compound; system; method; remark; result
gas-phase abstraction reaction of O atoms with Zn(CH3)2 to give Zn(CH2)(CH3) and OH; -; transition-state theory with Eckart tunneling on r2SCAN-D4//ωB97X-D3(BJ); "in ωB97M-V at 300 °C it's limited by collisions, so only an upper bound; overstated, as the saddle lies below the reactants; the pair may be trapped as a complex"; "log10 of the high-pressure-limit rate constant (cm³ molecule⁻¹ s⁻¹) at 100 °C -9.2; log10 of the high-pressure-limit rate constant (cm³ molecule⁻¹ s⁻¹) at 200 °C -9.2; log10 of the high-pressure-limit rate constant (cm³ molecule⁻¹ s⁻¹) at 300 °C -9.1; log10 of the high-pressure-limit rate constant (cm³ molecule⁻¹ s⁻¹) at 400 °C -9.1"
bimolecular gas-phase insertion step GeH2 + SiH2Cl2 → GeH2ClSiH2Cl; -; transition-state theory with Eckart tunneling on ωB97M-V//ωB97X-D3(BJ); "this method missed its lab check on rates; may be far slower at low pressure"; "log10 of the high-pressure-limit rate constant (cm³ molecule⁻¹ s⁻¹) at 100 °C -15.6; log10 of the high-pressure-limit rate constant (cm³ molecule⁻¹ s⁻¹) at 200 °C -15.2; log10 of the high-pressure-limit rate constant (cm³ molecule⁻¹ s⁻¹) at 300 °C -14.9; log10 of the high-pressure-limit rate constant (cm³ molecule⁻¹ s⁻¹) at 400 °C -14.6"
abstraction reaction ScBr3 + GeH3 → ScBr2 + GeH3Br in the gas phase; -; transition-state theory with Eckart tunneling on ωB97M-V//ωB97X-D3(BJ); "not checked against measurements; in ωB97M-V at 300 °C it's limited by the products' separation, so only an upper bound; a lower saddle may exist; overstated, as the saddle lies below the reactants"; "log10 of the high-pressure-limit rate constant (cm³ molecule⁻¹ s⁻¹) at 100 °C -18.3; log10 of the high-pressure-limit rate constant (cm³ molecule⁻¹ s⁻¹) at 200 °C -16.5; log10 of the high-pressure-limit rate constant (cm³ molecule⁻¹ s⁻¹) at 300 °C -15.2; log10 of the high-pressure-limit rate constant (cm³ molecule⁻¹ s⁻¹) at 400 °C -14.4"
gas-phase protolysis Ti(CH3)2Cp2 + HCl → Ti(CH3)2CpCl + CpH; -; transition-state theory with Eckart tunneling on PBE0-D3(BJ)//ωB97X-D3(BJ); "the same calculation in ωB97M-V missed its lab check on rates; a lower saddle may exist"; "log10 of the high-pressure-limit rate constant (cm³ molecule⁻¹ s⁻¹) at 100 °C -31.1; log10 of the high-pressure-limit rate constant (cm³ molecule⁻¹ s⁻¹) at 200 °C -27.3; log10 of the high-pressure-limit rate constant (cm³ molecule⁻¹ s⁻¹) at 300 °C -24.8; log10 of the high-pressure-limit rate constant (cm³ molecule⁻¹ s⁻¹) at 400 °C -23.0"
protolytic elimination of HF from GaClF2 + HCl to form GaCl2F in the gas phase; -; transition-state theory with Eckart tunneling on PW6B95-D3(BJ)//ωB97X-D3(BJ); "the same calculation in ωB97M-V missed its lab check on rates; overstated, as the saddle lies below the reactants"; "log10 of the high-pressure-limit rate constant (cm³ molecule⁻¹ s⁻¹) at 100 °C -9.8; log10 of the high-pressure-limit rate constant (cm³ molecule⁻¹ s⁻¹) at 200 °C -10.4; log10 of the high-pressure-limit rate constant (cm³ molecule⁻¹ s⁻¹) at 300 °C -10.8; log10 of the high-pressure-limit rate constant (cm³ molecule⁻¹ s⁻¹) at 400 °C -11.0"
the gas-phase reaction MoCp2 + C6H5OH → MoH(OC6H5)Cp2; "second reactant: a molecular model of a phenolic hydroxyl; surface modeled: an oxidised carbon mask, or a resist"; transition-state theory with Eckart tunneling on PBE0-D3(BJ)//ωB97X-D3(BJ); "not checked against measurements; needs a change of spin, so may be far slower; another path, which needs no crossing of spins, may set the rate"; "log10 k_HPL (singlet pathway, T = 100 °C, k in cm³/molecule/s) -21.0; log10 k_HPL (singlet pathway, T = 200 °C, k in cm³/molecule/s) -20.0; log10 k_HPL (singlet pathway, T = 300 °C, k in cm³/molecule/s) -19.4; log10 k_HPL (singlet pathway, T = 400 °C, k in cm³/molecule/s) -18.8"
protolytic elimination of HI from Ta(NH2)3I2 + NH3 to form Ta(NH2)4I in the gas phase; -; transition-state theory with Eckart tunneling on PBE0-D3(BJ)//ωB97X-D3(BJ); the same calculation in ωB97M-V missed its lab check on rates; "log10 of the high-pressure-limit rate constant (cm³ molecule⁻¹ s⁻¹) at 100 °C -17.6; log10 of the high-pressure-limit rate constant (cm³ molecule⁻¹ s⁻¹) at 200 °C -16.5; log10 of the high-pressure-limit rate constant (cm³ molecule⁻¹ s⁻¹) at 300 °C -15.9; log10 of the high-pressure-limit rate constant (cm³ molecule⁻¹ s⁻¹) at 400 °C -15.4"
gas-phase ligand exchange Ru(CH2CHCH2)2(cod) + Al(CH3)3 → Ru(CH2CHCH2)(CH3)(cod) + Al(CH2CHCH2)(CH3)2; cod: 1,5-cyclooctadiene; transition-state theory with Eckart tunneling on ωB97M-V//ωB97X-D3(BJ); "not checked against measurements; part of the path wasn't followed, so the barrier may be higher"; "log10 of the high-pressure-limit rate constant (cm³ molecule⁻¹ s⁻¹) at 100 °C -30.9; log10 of the high-pressure-limit rate constant (cm³ molecule⁻¹ s⁻¹) at 200 °C -27.7; log10 of the high-pressure-limit rate constant (cm³ molecule⁻¹ s⁻¹) at 300 °C -25.6; log10 of the high-pressure-limit rate constant (cm³ molecule⁻¹ s⁻¹) at 400 °C -24.1"